Formula  Case  Theory  Remark  Electronic energy of reaction [eV]  Reaction free energy at 200 °C with each gas at 1 bar [eV]  Reaction free energy at 300 °C with each gas at 1 bar [eV]  Reaction free energy at 400 °C with each gas at 1 bar [eV]
reaction Ti(CH3)Cl3(g) + 33/8 SiH2I2(g) → TiSi2(s) + 1/4 SiI3CH3(g) + 15/8 SiI4(g) + 9/4 H2(g) + 3/4 CH4(g) + 3 HCl(g)  -  RPBE//rev-vdW-DF2  this method missed its lab check, putting depositions too far uphill  1.56  0.40  0.16  -0.08
reaction of WCl6 gas with 3 SiH4 gas to form solid tungsten, 3 SiCl2(g) and 6 H2(g)  -  rev-vdW-DF2  this method missed its lab check, putting depositions too far uphill  0.68  -2.93  -3.61  -4.30
reaction ZrCl4(g) + 4 SiH2Cl2(g) → ZrSi2(s) + 2 SiCl2(g) + 8 HCl(g), per ZrCl4 consumed  -  rev-vdW-DF2  this method missed its lab check, putting depositions too far uphill  9.03  5.75  5.12  4.48
reaction Cu(acac)2(g) + 2/3 NH3(g) → Cu(s) + 2 CH3CCH(g) + 2 CH2CO(g) + 1/3 N2(g) + 2 H2O(g)  acac: acetylacetonate  rev-vdW-DF2  this method missed its lab check, putting depositions too far uphill  6.09  1.90  1.12  0.36
reaction NiCp(NO)(g) + 5 O2(g) → Ni(s) + 5 CO2(g) + 3/2 H2(g) + 1/2 N2(g) + H2O(g)  -  RPBE//rev-vdW-DF2  this method missed its lab check, putting depositions too far uphill  -22.30  -23.50  -23.72  -23.95
reaction Pt(CH3)3Cp(g) + 73/8 O2(g) → Pt(s) + 8 CO2(g) + 19/4 H2(g) + 9/4 H2O(g)  -  optB88-vdW//rev-vdW-DF2  this method missed its lab check, putting depositions too far uphill  -37.85  -40.80  -41.30  -41.82
CoH(PF3)4(g) + 2 O2(g) → Co(s) + 4 POF3(g) + (1/2) H2(g)  -  rev-vdW-DF2  this method missed its lab check, putting depositions too far uphill  -8.99  -9.85  -10.03  -10.19
the reaction MoI4(g) + 10/3 SiH3CH3(g) → MoSi2(s) + 4/3 SiI3CH3(g) + 4 H2(g) + 2 CH4(g)  -  rev-vdW-DF2  this method missed its lab check, putting depositions too far uphill  -4.29  -5.46  -5.69  -5.93